{"compound": "rhombohedral Sr2AuAl", "space_group": "R3m, No. 160", "system": "neutral V_Sr (site 2 of 2), supercell size: 52 atoms", "method": "r2SCAN+SOC", "density of states within about 0.4 eV of the Fermi level [states/eV per atom]": 0.766}
{"compound": "trigonal Sc3Ir3Ge2Si", "space_group": "P31m, No. 157", "system": "Cu_Ir, site fraction 1/9", "method": "r2SCAN meta-GGA", "density of states within about 0.4 eV of the Fermi level [states/eV per atom]": 0.348}
{"compound": "tetragonal TiV5Sb2", "space_group": "P-4m2, No. 115", "system": "neutral H_i, supercell size: 32 atoms", "method": "MGGAC", "density of states within about 0.4 eV of the Fermi level [states/eV per atom]": 0.859}
{"compound": "orthorhombic Ag2Cu7Al3", "space_group": "Imm2, No. 44", "method": "DFT (PBEsol)", "density of states within about 0.4 eV of the Fermi level [states/eV per atom]": 0.282, "shear modulus (Hill average) [GPa]": 39.43, "Young's modulus (Hill average) [GPa]": 108.3, "Poisson's ratio (Hill average)": 0.373, "longitudinal speed of sound in a polycrystal [km/s]": 4.960, "transverse speed of sound in a polycrystal [km/s]": 2.229}
{"compound": "tetragonal CsKIn2Pb2", "space_group": "P4mm, No. 99", "system": "Sr_K, site fraction 1/4", "method": "DFT (PBEsol)", "remark": "doubtful", "density of states within about 0.4 eV of the Fermi level [states/eV per atom]": 0.227}
{"compound": "ScFeAl", "space_group": "Amm2", "system": "neutral Sc vacancy (next to 5 Al, 7 Fe and 4 Sc), 36-atom cell", "method": "r2SCAN meta-GGA", "density of states within about 0.4 eV of the Fermi level [states/eV per atom]": 0.671, "spin polarisation near the Fermi level [%]": -31.34, "net spin moment of the cell [μB]": 21.69, "largest spin moment on one atom [μB]": 2.587}
{"compound": "CoAl6Si2", "space_group": "P-62m", "system": "Ge substituting for Si, 25% Ge", "method": "vdW-DF-C09", "density of states within about 0.4 eV of the Fermi level [states/eV per atom]": 0.257}
{"compound": "tetragonal Ti3Mo2Al", "space_group": "P4/mmm, No. 123", "system": "neutral N_i, supercell size: 24 atoms", "method": "r2SCAN+rVV10", "density of states within about 0.4 eV of the Fermi level [states/eV per atom]": 0.858}
{"compound": "orthorhombic TiIr", "space_group": "Cmcm, No. 63", "method": "LDA (VWN)", "density of states within about 0.4 eV of the Fermi level [states/eV per atom]": 0.815}
{"compound": "monoclinic MgScZn3", "space_group": "P21/m, No. 11", "system": "neutral V_Zn (3-fold site), supercell size: 40 atoms", "method": "DFT-LDA", "density of states within about 0.4 eV of the Fermi level [states/eV per atom]": 0.561}
{"compound": "orthorhombic Pd6MgIn", "space_group": "Cmmm, No. 65", "method": "r2SCAN meta-GGA", "density of states within about 0.4 eV of the Fermi level [states/eV per atom]": 0.686, "shear modulus (Hill average) [GPa]": 44.51, "Young's modulus (Hill average) [GPa]": 121.7, "energy of mixing from Pd3In and Pd3Mg in the I4/mmm structure [meV/atom]": 4.391, "Poisson's ratio (Hill average)": 0.367, "longitudinal speed of sound in a polycrystal [km/s]": 4.543}
{"compound": "tetragonal Np2Se5", "space_group": "P42/nmc, No. 137", "method": "TASK", "density of states within about 0.4 eV of the Fermi level [states/eV per atom]": 0.757, "spin polarisation near the Fermi level [%]": 83.37}